DFT results

r²SCAN+rVV10 predicts that a free-standing (001) film of 6 cation layers cut from tetragonal (P42/nmc) HfO2 (indexed on a 3.6 × 3.6 × 5.2 Å cell, at +3% biaxial strain, bare) (remark: not checked against measurements; it may have no barrier to the lower form; only metastable) has an interlayer spacing between cation layers 1 and 2 (numbered from the surface, averaged over both faces) of 2.742 Å, an interlayer spacing between cation layers 2 and 3 (numbered from the surface, averaged over both faces) of 2.537 Å and an interlayer spacing between cation layers 3 and 4 (numbered from the surface, averaged over both faces) of 2.586 Å.